Formula  Symmetry  Case  Theory  Distance from Ar to its nearest atom (at the core) [Å]  Löwdin charge of Ar (at the core) [e]  Distance of its best site from the core's centre [Å]  Excess Voronoi volume of its best site in the clean core [%]
Nb  Im-3m  substitutional Ar on the Nb site at the 1/2⟨111⟩ edge dislocation, b = 1/2⟨111⟩, line direction ⟨112⟩, slip plane (110), defect spacing of 8.0 Å along the line  GGA-PBEsol  2.74  0.34  1.9  12.2
Pt  Fm-3m  substitutional Ar on the Pt site at the 1/2⟨110⟩ 60° dislocation, b = 1/2⟨110⟩, line direction ⟨110⟩, slip plane (111), defect spacing of 8.3 Å along the line  GGA-PBEsol  2.81  0.14  2.4  -1.8